DFT results

r²SCAN gives an Y2CH(0001) slab (P3m1, no. 156) a γ_surf of 0.57 J/m².
r²SCAN gives the (001) surface of CdSb2S4 (C2/m) a γ_surf of 0.07 J/m².
r²SCAN gives a Sn2Te5(100) slab (C2/m, no. 12) a γ_surf of 0.08 J/m².
r²SCAN gives the (111) surface of TaNiAl (Amm2) a γ_surf of 2.52 J/m².
r²SCAN gives a NaErMo2O8(112) slab (I-4, no. 82) a γ_surf of 0.61 J/m².
r²SCAN predicts that a Cr3Rh7(11-1) slab (C2/m, no. 12) has a γ_surf of 2.55 J/m².
r2SCAN+rVV10 gives the (011) surface of YAlC (Cmcm) a γ_surf of 1.56 J/m².
r²SCAN gives a Mg3Se2S(100) slab (Cmc21, no. 36) a γ_surf of 0.53 J/m².
r²SCAN gives the (011) surface of Ca3Bi4 (Fdd2) a γ_surf of 0.46 J/m².
GGA-PBEsol gives a Ti4MoTe4(110) slab (I4/m, no. 87) a γ_surf of 0.45 J/m².
r²SCAN gives a TbAu2Si2(101) slab (I4/mmm, no. 139) a γ_surf of 1.14 J/m².
r2SCAN+rVV10 gives a Sc3ZrO(001) slab (P4/mmm, no. 123) a γ_surf of 1.35 J/m².
r2SCAN+rVV10 gives an InSb3Se6(001) slab (P21/m, no. 11) a γ_surf of 0.21 J/m².
r²SCAN gives the (130) surface of CsErCdTe3 (Cmcm) a γ_surf of 0.28 J/m².
r²SCAN gives a MgPt7(110) slab (Fm-3m, no. 225) a γ_surf of 1.90 J/m².
r²SCAN predicts that a ScVP(001) slab (Pnma, no. 62) has a γ_surf of 1.98 J/m².